Computed values

Compound, Case, Functional, Remark, Mean static permittivity (at fixed strain), "Static permittivity normal to the film (at fixed strain, with its long axis along the film's normal and its twofold axis in the film's plane)", Mean optical permittivity, Lowest principal static permittivity (at fixed strain), Middle principal static permittivity (at fixed strain), Highest principal static permittivity (at fixed strain)
Ti-doped monoclinic Hf0.5Zr0.5O2 (P21/c) with 6.25% of cation sites substituted, "epitaxially strained to the (001) plane of the polar phase at -2% biaxial strain, in its own lowest-energy orientation, single Hf15Zr15Ti2O64 SQS", PBEsol, not checked against measurements, 19.6, 16.3, 5.30, 15.9, 20.8, 22.0